K4Na2TeO6 in P2_1/c, monoclinic
functional: r²SCAN
rms vibrational amplitude of Te in the a direction at 298 K: 0.072 Å
r.m.s. amplitude of vibration of tellurium parallel to the b axis at 298 K: 0.077 Å
square root of the c-axis mean-square displacement (MSD) of Te at 298 K: 0.069 Å
rms vibrational amplitude of O in the a direction at 298 K: 0.104 Å
r.m.s. amplitude of vibration of oxygen parallel to the b axis at 298 K: 0.109 Å
square root of the c-axis mean-square displacement (MSD) of O at 298 K: 0.099 Å

CaY2ZrO6 in R3, rhombohedral
functional: r²SCAN
square root of the c-axis mean-square displacement (MSD) of Ca at 298 K: 0.081 Å
square root of the mean-square displacement (MSD) of Ca along an axis normal to c at 298 K: 0.074 Å
square root of the c-axis mean-square displacement (MSD) of Y at 298 K: 0.072 Å
square root of the mean-square displacement (MSD) of Y along an axis normal to c at 298 K: 0.066 Å
square root of the c-axis mean-square displacement (MSD) of Zr at 298 K: 0.067 Å
square root of the mean-square displacement (MSD) of Zr along an axis normal to c at 298 K: 0.061 Å

MnCrSnO6 in P42nm
functional: r²SCAN+U
square root of the c-axis mean-square displacement (MSD) of O at 298 K: 0.062 Å
square root of the mean-square displacement (MSD) of O along an axis normal to c at 298 K: 0.073 Å

gamma-copper(II) molybdate in P-1, triclinic
functional: r²SCAN
rms vibrational amplitude of Cu in the a direction at 298 K: 0.069 Å
r.m.s. amplitude of vibration of copper parallel to the b axis at 298 K: 0.104 Å
square root of the c-axis mean-square displacement (MSD) of Cu at 298 K: 0.096 Å
rms vibrational amplitude of Mo in the a direction at 298 K: 0.064 Å
r.m.s. amplitude of vibration of molybdenum parallel to the b axis at 298 K: 0.081 Å
square root of the c-axis mean-square displacement (MSD) of Mo at 298 K: 0.077 Å

Cs2LiAsO4 in Cmc2_1, orthorhombic
functional: r²SCAN
rms vibrational amplitude of Cs in the a direction at 298 K: 0.125 Å
r.m.s. amplitude of vibration of cesium parallel to the b axis at 298 K: 0.148 Å
square root of the c-axis mean-square displacement (MSD) of Cs at 298 K: 0.140 Å
rms vibrational amplitude of Li in the a direction at 298 K: 0.122 Å
r.m.s. amplitude of vibration of lithium parallel to the b axis at 298 K: 0.141 Å
square root of the c-axis mean-square displacement (MSD) of Li at 298 K: 0.126 Å

K4P2S6·4H2O in P21/c
functional: r²SCAN
rms vibrational amplitude of K in the a direction at 298 K: 0.173 Å
r.m.s. amplitude of vibration of potassium parallel to the b axis at 298 K: 0.164 Å
square root of the c-axis mean-square displacement (MSD) of K at 298 K: 0.176 Å
rms vibrational amplitude of H in the a direction at 298 K: 0.198 Å
r.m.s. amplitude of vibration of hydrogen parallel to the b axis at 298 K: 0.233 Å
square root of the c-axis mean-square displacement (MSD) of H at 298 K: 0.200 Å

Ti3Pt4Bi2Sb2 in I-42m, tetragonal
functional: r²SCAN
square root of the c-axis mean-square displacement (MSD) of Sb at 298 K: 0.079 Å
square root of the mean-square displacement (MSD) of Sb along an axis normal to c at 298 K: 0.070 Å

RbKCd2P2 in P-3m1, trigonal
functional: r²SCAN+rVV10
square root of the c-axis mean-square displacement (MSD) of Rb at 298 K: 0.129 Å
square root of the mean-square displacement (MSD) of Rb along an axis normal to c at 298 K: 0.145 Å
square root of the c-axis mean-square displacement (MSD) of K at 298 K: 0.129 Å
square root of the mean-square displacement (MSD) of K along an axis normal to c at 298 K: 0.142 Å
square root of the c-axis mean-square displacement (MSD) of Cd at 298 K: 0.125 Å
square root of the mean-square displacement (MSD) of Cd along an axis normal to c at 298 K: 0.106 Å

Ca3Ta2O8 in Cmce, orthorhombic
functional: r²SCAN
rms vibrational amplitude of O in the a direction at 298 K: 0.096 Å
r.m.s. amplitude of vibration of oxygen parallel to the b axis at 298 K: 0.098 Å
square root of the c-axis mean-square displacement (MSD) of O at 298 K: 0.098 Å

MgTiW(PO4)3 in Cc, monoclinic
functional: r²SCAN+U
rms vibrational amplitude of W in the a direction at 298 K: 0.059 Å
r.m.s. amplitude of vibration of tungsten parallel to the b axis at 298 K: 0.066 Å
square root of the c-axis mean-square displacement (MSD) of W at 298 K: 0.061 Å
rms vibrational amplitude of P in the a direction at 298 K: 0.073 Å
r.m.s. amplitude of vibration of phosphorus parallel to the b axis at 298 K: 0.066 Å
square root of the c-axis mean-square displacement (MSD) of P at 298 K: 0.071 Å

SrCa4S5 in C2/m
functional: r²SCAN
rms vibrational amplitude of Sr in the a direction at 298 K: 0.086 Å
r.m.s. amplitude of vibration of strontium parallel to the b axis at 298 K: 0.084 Å
square root of the c-axis mean-square displacement (MSD) of Sr at 298 K: 0.085 Å
rms vibrational amplitude of Ca in the a direction at 298 K: 0.090 Å
r.m.s. amplitude of vibration of calcium parallel to the b axis at 298 K: 0.090 Å
square root of the c-axis mean-square displacement (MSD) of Ca at 298 K: 0.090 Å

CrMoSiO6 in P4_2nm, tetragonal
functional: r²SCAN+U
square root of the c-axis mean-square displacement (MSD) of O at 298 K: 0.058 Å
square root of the mean-square displacement (MSD) of O along an axis normal to c at 298 K: 0.064 Å

SrCaMgAsP in Cmc2_1, orthorhombic
functional: r²SCAN+rVV10
rms vibrational amplitude of Mg in the a direction at 298 K: 0.088 Å
r.m.s. amplitude of vibration of magnesium parallel to the b axis at 298 K: 0.094 Å
square root of the c-axis mean-square displacement (MSD) of Mg at 298 K: 0.109 Å
rms vibrational amplitude of As in the a direction at 298 K: 0.085 Å
r.m.s. amplitude of vibration of arsenic parallel to the b axis at 298 K: 0.091 Å
square root of the c-axis mean-square displacement (MSD) of As at 298 K: 0.089 Å

SrLaMnTaO6 in Pc, monoclinic
functional: r²SCAN+U
rms vibrational amplitude of Mn in the a direction at 298 K: 0.075 Å
r.m.s. amplitude of vibration of manganese parallel to the b axis at 298 K: 0.075 Å
square root of the c-axis mean-square displacement (MSD) of Mn at 298 K: 0.073 Å
rms vibrational amplitude of Ta in the a direction at 298 K: 0.060 Å
r.m.s. amplitude of vibration of tantalum parallel to the b axis at 298 K: 0.061 Å
square root of the c-axis mean-square displacement (MSD) of Ta at 298 K: 0.060 Å

Ba2MgGa2P4 in C2/m, monoclinic
functional: r²SCAN
rms vibrational amplitude of Ba in the a direction at 298 K: 0.107 Å
r.m.s. amplitude of vibration of barium parallel to the b axis at 298 K: 0.107 Å
square root of the c-axis mean-square displacement (MSD) of Ba at 298 K: 0.116 Å
rms vibrational amplitude of Mg in the a direction at 298 K: 0.193 Å
r.m.s. amplitude of vibration of magnesium parallel to the b axis at 298 K: 0.104 Å
square root of the c-axis mean-square displacement (MSD) of Mg at 298 K: 0.106 Å

Ni3(PO4)2·8H2O in C2/m, monoclinic
functional: r²SCAN+U+rVV10
rms vibrational amplitude of Ni in the a direction at 298 K: 0.081 Å
r.m.s. amplitude of vibration of nickel parallel to the b axis at 298 K: 0.084 Å
square root of the c-axis mean-square displacement (MSD) of Ni at 298 K: 0.077 Å
rms vibrational amplitude of H in the a direction at 298 K: 0.166 Å
r.m.s. amplitude of vibration of hydrogen parallel to the b axis at 298 K: 0.161 Å
square root of the c-axis mean-square displacement (MSD) of H at 298 K: 0.145 Å

Ca6TeSe5 in C2/m, monoclinic
functional: r²SCAN+rVV10
rms vibrational amplitude of Se in the a direction at 298 K: 0.092 Å
r.m.s. amplitude of vibration of selenium parallel to the b axis at 298 K: 0.092 Å
square root of the c-axis mean-square displacement (MSD) of Se at 298 K: 0.092 Å

SrSbF7 in P-1, triclinic
functional: r²SCAN
rms vibrational amplitude of F in the a direction at 298 K: 0.147 Å
r.m.s. amplitude of vibration of fluorine parallel to the b axis at 298 K: 0.150 Å
square root of the c-axis mean-square displacement (MSD) of F at 298 K: 0.161 Å

ThCN in C2/m, monoclinic
functional: r²SCAN
rms vibrational amplitude of N in the a direction at 298 K: 0.078 Å
r.m.s. amplitude of vibration of nitrogen parallel to the b axis at 298 K: 0.081 Å
square root of the c-axis mean-square displacement (MSD) of N at 298 K: 0.082 Å

MgGa2TeO6 in C2/c, monoclinic
functional: r²SCAN
rms vibrational amplitude of Mg in the a direction at 298 K: 0.089 Å
r.m.s. amplitude of vibration of magnesium parallel to the b axis at 298 K: 0.079 Å
square root of the c-axis mean-square displacement (MSD) of Mg at 298 K: 0.076 Å
rms vibrational amplitude of Ga in the a direction at 298 K: 0.070 Å
r.m.s. amplitude of vibration of gallium parallel to the b axis at 298 K: 0.080 Å
square root of the c-axis mean-square displacement (MSD) of Ga at 298 K: 0.068 Å

HoMoO4F in P2_1/c, monoclinic
functional: r²SCAN
rms vibrational amplitude of O in the a direction at 298 K: 0.105 Å
r.m.s. amplitude of vibration of oxygen parallel to the b axis at 298 K: 0.102 Å
square root of the c-axis mean-square displacement (MSD) of O at 298 K: 0.102 Å
rms vibrational amplitude of F in the a direction at 298 K: 0.107 Å
r.m.s. amplitude of vibration of fluorine parallel to the b axis at 298 K: 0.098 Å
square root of the c-axis mean-square displacement (MSD) of F at 298 K: 0.093 Å

SrCu2O4 in I41/a
functional: r²SCAN
square root of the c-axis mean-square displacement (MSD) of Sr at 298 K: 0.075 Å
square root of the mean-square displacement (MSD) of Sr along an axis normal to c at 298 K: 0.081 Å
square root of the c-axis mean-square displacement (MSD) of Cu at 298 K: 0.058 Å
square root of the mean-square displacement (MSD) of Cu along an axis normal to c at 298 K: 0.073 Å
square root of the c-axis mean-square displacement (MSD) of O at 298 K: 0.071 Å
square root of the mean-square displacement (MSD) of O along an axis normal to c at 298 K: 0.090 Å

CaYAgSe3 in P21/m
functional: r²SCAN
rms vibrational amplitude of Y in the a direction at 298 K: 0.095 Å
r.m.s. amplitude of vibration of yttrium parallel to the b axis at 298 K: 0.085 Å
square root of the c-axis mean-square displacement (MSD) of Y at 298 K: 0.101 Å
rms vibrational amplitude of Se in the a direction at 298 K: 0.103 Å
r.m.s. amplitude of vibration of selenium parallel to the b axis at 298 K: 0.097 Å
square root of the c-axis mean-square displacement (MSD) of Se at 298 K: 0.102 Å

AuInO2 in R-3m, rhombohedral
functional: r²SCAN
square root of the c-axis mean-square displacement (MSD) of Au at 298 K: 0.082 Å
square root of the mean-square displacement (MSD) of Au along an axis normal to c at 298 K: 0.103 Å
square root of the c-axis mean-square displacement (MSD) of In at 298 K: 0.104 Å
square root of the mean-square displacement (MSD) of In along an axis normal to c at 298 K: 0.068 Å
square root of the c-axis mean-square displacement (MSD) of O at 298 K: 0.086 Å
square root of the mean-square displacement (MSD) of O along an axis normal to c at 298 K: 0.086 Å